Formula & Symmetry & System & Theory & Remark & Result \\
\hline
AlGaO$_2$ & R$\bar{3}$m, rhombohedral & - & HSE06 & - & lowest optical phonon frequency at Γ (imaginary shown as negative) 119.6 1/cm \\
AuIr$_2$Y$_3$ & P4/mmm, tetragonal & - & r²SCAN & - & phonon contribution to the basal-plane electrical resistivity at room temperature 13.10 uOhm cm; phonon-limited resistivity along the c axis at room temperature 13.17 uOhm cm; electron MFP at room temperature 11.54 nm \\
Cd$_3$MgS$_4$ & P$\bar{4}$3m, cubic & - & HSE06 & without LO-TO splitting & highest optical phonon frequency at Γ 326 1/cm \\
Pd2AgSn & P4/mmm & - & SCAN & doubtful & Fermi-surface average of v$_F$ 7.023 10⁵ m/s \\
As$_4$Ca$_2$CsRb$_3$Sr$_2$ & Fmm2, orthorhombic & - & r²SCAN & - & atomic volume 37.9 Å³ per atom \\
PtS$_{10}$Sn$_2$Ti$_2$ & P$\bar{3}$m1, trigonal & - & rVV10 & - & K$_0$ 42 GPa \\
MoNbSe$_3$Te & P3m1, trigonal & -1% biaxial strain in the (0001) plane & HSE06+D3(BJ) & - & mean density of states in a window of roughly ±0.2 eV centred on E$_F$ 0.363 states/eV per atom; strain energy per atom 3.129 meV atom⁻¹; mean biaxial stress (tension positive) -2.272 GPa \\
Cs2PuBr5Cl & Cm & - & PBEsol & - & ΔH$_f$ -1.82 eV atom⁻¹ \\